First-principles data

ZnCN₂ (zinc cyanamide) in #166, +2% [11̄00] uniaxial strain
functional: r2SCAN+rVV10
strain energy: 1.483 meV per atom
uniaxial stress (tension positive): 2.411 GPa

Ga₇N₃As₃Sb in #44, +2% [100] uniaxial strain
functional: SOGGA11
strain energy: 1.289 meV per atom
uniaxial stress (tension positive): 1.819 GPa

Ga2Al5P4As3 in R3m, +0.5% biaxial strain in the (10-10) plane
functional: PET-OMAD-S (machine-learned potential)
strain energy: 0.443 meV per atom
average in-plane stress (σxx + σyy)/2 (tensile > 0): 0.691 GPa

Cu₂CdSnSeTe₃ in #8, -3% [100] uniaxial strain
functional: r²SCAN
strain energy: 4.963 meV per atom
uniaxial stress (tension positive): -1.814 GPa

TiCu₅ in #216, +1% [110] uniaxial strain
functional: PET-OMAD-S (machine-learned potential)
strain energy: 0.759 meV per atom
uniaxial stress (tension positive): 1.922 GPa

Cu₂ZnSi₂ in #12, (001) plane strained biaxially by -1%
functional: r²SCAN
remark: doubtful
strain energy: 1.422 meV per atom

InF₃ (indium fluoride) in #167, (0001) plane strained biaxially by +0.75%
functional: optB88-vdW
strain energy: 2.756 meV per atom
average in-plane stress (σxx + σyy)/2 (tensile > 0): 0.910 GPa

SnPt2S2Se4 in P3m1, +1.5% uniaxial strain along [0001], other dimensions held
functional: r2SCAN+D3(BJ)
strain energy: 0.273 meV per atom
uniaxial stress (tension positive): 0.382 GPa

C₄H₁₀N₂O₄ in #19, -1.5% (001) biaxial strain, out-of-plane dimension fixed
functional: MACE-MPA-0+D3(BJ) (machine-learned potential)
strain energy: 0.894 meV per atom
average in-plane stress (σxx + σyy)/2 (tensile > 0): -1.218 GPa

PbTi₃O₇ in #11, under uniaxial strain of +3% in the [010] direction, other dimensions fixed
functional: PET-OMat-S (machine-learned potential)
strain energy: 9.132 meV per atom
uniaxial stress (tension positive): 7.409 GPa

Ni6AlTe2 in I4mm, +3% uniaxial strain along [001]
functional: PET-OMat-S (machine-learned potential)
strain energy: 2.998 meV per atom
uniaxial stress (tension positive): 2.281 GPa

Ba₃Sr₅Ti₈O₂₄ in #123, (110) plane strained biaxially by +1.5%
functional: r²SCAN
strain energy: 5.871 meV per atom
average in-plane stress (σxx + σyy)/2 (tensile > 0): 5.346 GPa

WS₂ (tungsten disulfide), sheet, under an in-plane biaxial strain of -1%
functional: GFN1-xTB (tight binding)
strain energy: 2.652 meV per atom
mean in-plane stress (σxx + σyy)/2 (negative in compression): -1.456 N/m

Mg3BN3 in P4/mmm, -0.75% biaxial strain in the (100) plane
functional: WC
strain energy: 1.177 meV per atom
average in-plane stress (σxx + σyy)/2 (tensile > 0): -2.303 GPa

Pb₃SnMgTe₅ in #160, -3% [112̄0] uniaxial strain
functional: PET-OMAD-S (machine-learned potential)
strain energy: 3.268 meV per atom
uniaxial stress (tension positive): -1.098 GPa

La4Ag2PbGa in R-3m, +2.4% uniaxial strain along [11-20]
functional: MACE-MPA-0 (machine-learned potential)
strain energy: 2.369 meV per atom
uniaxial stress (tension positive): 1.116 GPa

Cd₄Pd₂GaAl in #187, (0001) plane strained biaxially by -1.2%
functional: SevenNet-l3i5 (machine-learned potential)
strain energy: 2.612 meV per atom
average in-plane stress (σxx + σyy)/2 (tensile > 0): -1.856 GPa

BaVAs2O8 in C2/m, +1% biaxial strain in the (001) plane
functional: CHGNet 0.3.0 (machine-learned potential)
strain energy: 0.810 meV per atom
average in-plane stress (σxx + σyy)/2 (tensile > 0): 0.846 GPa

TiFe₄In in #216, (111) plane strained biaxially by +1.6%
functional: GGA-PBEsol
remark: doubtful
strain energy: 6.521 meV per atom
average in-plane stress (σxx + σyy)/2 (tensile > 0): 5.076 GPa

Ruddlesden–Popper bilayer strontium ruthenate in #139, -2.4% (001) biaxial strain, out-of-plane dimension fixed
functional: GGA-PBEsol
remark: doubtful
strain energy: 11.35 meV per atom
average in-plane stress (σxx + σyy)/2 (tensile > 0): -7.145 GPa

USbAsO6, sheet, +3% biaxial strain in its plane
functional: r²SCAN
strain energy: 9.460 meV per atom
mean in-plane stress (σxx + σyy)/2 (negative in compression): 1.436 N/m

HfFe₂Al in #225, +1% [110] uniaxial strain
functional: SevenNet-0 (machine-learned potential)
strain energy: 0.725 meV per atom
uniaxial stress (tension positive): 1.613 GPa

Pb₂YNbO₆ in #12, +2.4% (001) biaxial strain, out-of-plane dimension fixed
functional: PET-OMat-S (machine-learned potential)
strain energy: 14.93 meV per atom
average in-plane stress (σxx + σyy)/2 (tensile > 0): 6.415 GPa

monoclinic yttria, (010) plane strained biaxially by +3%
functional: PET-MAD-S 1.6+D3(BJ) (machine-learned potential)
strain energy: 18.95 meV per atom
average in-plane stress (σxx + σyy)/2 (tensile > 0): 7.430 GPa